the gas-phase reaction Nb(NtBu)(NEt2)3 → Nb(NtBu)(NEt2)2 + NEt2 was studied in PBE0-D3(BJ), where its Nb-N distance to the leaving ligand in the reactant equals 2.010 Å, its total Wiberg-Mayer bond order to the leaving ligand equals 0.89, its relaxed force constant of the bond that breaks equals 281 N/m, its Bader charge on the leaving ligand in the reactant equals -0.54 e and its electronic dissociation energy to unrelaxed fragments equals 385 kJ/mol.
Within PBE0-D3(BJ), the gas-phase reaction NbF5(NH3) → NbF5 + NH3 is found to have a Nb-N distance to the leaving ligand in the reactant of 2.326 Å, a total Wiberg-Mayer bond order to the leaving ligand of 0.35, a relaxed force constant of the bond that breaks of 113 N/m, a Bader charge on the leaving ligand in the reactant of 0.14 e and an electronic dissociation energy to unrelaxed fragments of 153 kJ/mol.
the gas-phase reaction Nb(NMe2)5 → Nb(NMe2)4 + NMe2 was studied in PBE0-D3(BJ), where its Nb-N distance to the leaving ligand in the reactant equals 2.040 Å, its total Wiberg-Mayer bond order to the leaving ligand equals 0.90, its relaxed force constant of the bond that breaks equals 243 N/m, its Bader charge on the leaving ligand in the reactant equals -0.50 e and its electronic dissociation energy to unrelaxed fragments equals 320 kJ/mol.